Computed values

With r²SCAN, we obtain for a (0001)-oriented Zr5Al4 surface (P6_3/mcm, #193) (top layer Zr3Al3, then Zr2Al) a work function Φ of 3.89 eV.

With r²SCAN with HSE06 band edges, we obtain for Al replacing Zn (AlZn) in Zn2MoO4(TeO3) (P2_1, #4) (site 2a at 0.02 0 0.26) an ε(+/0) − E_v of 3.61 eV and an E_c − ε(+/0) of 1.19 eV.

Calculations on a (0001)-oriented ZnWN2 surface (P6_3mc, #186) (top layer N, then W and, on the other side, top layer Zn, then N) with r²SCAN yield a mean specific surface energy of 1.99 J m⁻² and an isotropic part of the mean tensile surface stress of -0.3 N/m.

With r²SCAN+rVV10 with HSE06 band edges, we obtain for interstitial Bi in Sr4BiI5 (C2/m) (in the growth that favours it most) (remark: further charges may be stable) a formation energy (charge -3, Fermi level at VBM) of 6.35 eV.

With HSE06, we obtain for a (0 1 0)-oriented MnHfSb2O8 surface (Cmmm, #65) (top layer 2 O, then MnHfSb2O4, from the bulk band edges) a conduction band minimum below the vacuum level of 5.35 eV.

Calculations on Sr replacing B (SrB) in h-boron nitride (in the growth that favours it most) with r²SCAN+rVV10 with HSE06 band edges yield a formation energy (charge +1, Fermi level at VBM) of 4.41 eV, a formation energy (charge 0, Fermi level at VBM) of 5.97 eV and a formation energy (charge -1, Fermi level at VBM) of 8.55 eV.

With r²SCAN+rVV10, we obtain for the (001) surface of YScTe3 (P21/m) (ending in Te over Y) a directionally averaged tensile surface stress of 0.3 N/m.

With r²SCAN, we obtain for a chemically disordered alloy of Ca3SrIrO6 (R-3c, #167) a mean absolute spin magnetic moment within Ir atomic spheres of 0.46 Bohr magnetons and a mean absolute spin magnetic moment within O atomic spheres of 0.05 Bohr magnetons.